{"formula": "TiW3", "sg": "No. 10", "xc": "DFT-HSE06", "computed band-gap energy [eV]": 0.00}